With RPBE ΔSCF on r²SCAN+rVV10 geometries, we obtain for a surface W atom (bonded to 10 W, and to F of the adsorbate; level with the adsorbate-free surface's top heavy atom; one of 4 alike) beside the adsorbed product of the step WF6 → WF5* + F* on bare W(110) (coverage 0.88 per nm²) (remark: its lab check passed, but had no case like this; the product may have lower forms) an E_B(W 4f7/2) (E_F = 0, calibrated to one experimental line) of 31.42 eV and an E_B(W 4f7/2) − E_B(substrate W 4f7/2) of 0.03 eV.